Calculated properties

Sr₂AgZn₆Al (space group C2/m, no. 12) / DFT (r2SCAN) / width of hyperbolic range 0.00 eV / mean interband ε2 from 800 to 2500 nm 49
SrAgAu2Zn (space group I-4m2) / DFT (r2SCAN) / width of hyperbolic range 0.00 eV / mean interband ε2 from 800 to 2500 nm 34
Mg₂HfAl₅ (space group I4/mmm, no. 139) / DFT (r2SCAN) / width of hyperbolic range 0.00 eV / mean interband ε2 from 800 to 2500 nm 45
Sc5ZrRh6 (space group Cmmm) / DFT (r2SCAN) / width of hyperbolic range 0.00 eV / mean interband ε2 from 800 to 2500 nm 30
Ba₂La₃Se₆ (space group C2/m, no. 12) / r²SCAN+rVV10 / width of hyperbolic range 0.00 eV / mean interband ε2 from 800 to 2500 nm 0.33
LaFeCo2 (space group R-3m) / DFT (r2SCAN) / width of hyperbolic range 0.00 eV / mean interband ε2 from 800 to 2500 nm 38
RhPt₅Zn₆ (space group P2/m, no. 10) / DFT (r2SCAN) / width of hyperbolic range 0.00 eV / mean interband ε2 from 800 to 2500 nm 17
ZrTaNb₄ (space group C2/m, no. 12) / DFT (r2SCAN) / width of hyperbolic range 0.00 eV / mean interband ε2 from 800 to 2500 nm 40
TaMo₆ (space group R3̄, no. 148) / DFT (r2SCAN) / width of hyperbolic range 0.00 eV / mean interband ε2 from 800 to 2500 nm 31
Pd₈As₂P (space group C2/m, no. 12) / DFT (r2SCAN) / width of hyperbolic range 0.00 eV / mean interband ε2 from 800 to 2500 nm 34
LaNi4Ga (space group Cmmm) / DFT (r2SCAN) / width of hyperbolic range 0.00 eV / mean interband ε2 from 800 to 2500 nm 55
Sr2Pt4Ge3Sb (space group P-4m2) / DFT (r2SCAN) / width of hyperbolic range 0.00 eV / mean interband ε2 from 800 to 2500 nm 32
Cu₃Sn (space group R3̄m, no. 166) / DFT (r2SCAN) / width of hyperbolic range 0.00 eV / mean interband ε2 from 800 to 2500 nm 64
Ca₂Rh₄CuAs₃ (space group P4̄m2, no. 115) / DFT (r2SCAN) / width of hyperbolic range 0.00 eV / mean interband ε2 from 800 to 2500 nm 32
Mg₂MnNi₂ (space group Immm, no. 71) / DFT (r2SCAN) / width of hyperbolic range 0.00 eV / mean interband ε2 from 800 to 2500 nm 32
Nb2Ni3B2 (space group Cmmm) / DFT (r2SCAN) / width of hyperbolic range 0.00 eV / mean interband ε2 from 800 to 2500 nm 49
MgPdZn (space group Cmcm) / DFT (r2SCAN) / width of hyperbolic range 0.00 eV / mean interband ε2 from 800 to 2500 nm 44
Sc₅Pd₆Zn (space group Immm, no. 71) / DFT (r2SCAN) / width of hyperbolic range 0.00 eV / mean interband ε2 from 800 to 2500 nm 28
Zr₄TiRh₅ (space group P4/mmm, no. 123) / DFT (r2SCAN) / width of hyperbolic range 0.00 eV / mean interband ε2 from 800 to 2500 nm 31
Hf2ZrRh3 (space group P-3m1) / DFT (r2SCAN) / width of hyperbolic range 0.00 eV / mean interband ε2 from 800 to 2500 nm 45
Mg₆IrZn₁₂ (space group R3̄, no. 148) / DFT (r2SCAN) / width of hyperbolic range 0.00 eV / mean interband ε2 from 800 to 2500 nm 66
CaSi2 (space group I41/amd) / DFT (r2SCAN) / width of hyperbolic range 0.00 eV / mean interband ε2 from 800 to 2500 nm 35
BaCa₃Pt (space group I4mm, no. 107) / r²SCAN+rVV10 / width of hyperbolic range 0.00 eV / mean interband ε2 from 800 to 2500 nm 36
MgIn₅Ga (space group P4/mmm, no. 123) / DFT (r2SCAN) / width of hyperbolic range 0.00 eV / mean interband ε2 from 800 to 2500 nm 75
YRhZn₃ (space group P2₁/m, no. 11) / DFT (r2SCAN) / width of hyperbolic range 0.00 eV / mean interband ε2 from 800 to 2500 nm 40
Ca₂Mg₆In₃ (space group P6̄2m, no. 189) / DFT (r2SCAN) / width of hyperbolic range 0.00 eV / mean interband ε2 from 800 to 2500 nm 49
La₂Pd₃Al₄Sn (space group P4̄m2, no. 115) / DFT (r2SCAN) / width of hyperbolic range 0.00 eV / mean interband ε2 from 800 to 2500 nm 34
Y₄ZnSe₂S (space group P2/m, no. 10) / DFT (r2SCAN) / width of hyperbolic range 0.00 eV / mean interband ε2 from 800 to 2500 nm 23
MgIrIn (space group Pmmm, no. 47) / DFT (r2SCAN) / width of hyperbolic range 0.00 eV / mean interband ε2 from 800 to 2500 nm 1.9
YAg₃ (space group I4/mmm, no. 139) / DFT (r2SCAN) / width of hyperbolic range 0.00 eV / mean interband ε2 from 800 to 2500 nm 31
Ba₃MgZn (space group Cmcm, no. 63) / DFT (r2SCAN) / width of hyperbolic range 0.00 eV / mean interband ε2 from 800 to 2500 nm 26
Ag₂PbPdBr₈ (space group P2/m, no. 10) / r²SCAN+rVV10 / width of hyperbolic range 0.00 eV / mean interband ε2 from 800 to 2500 nm 11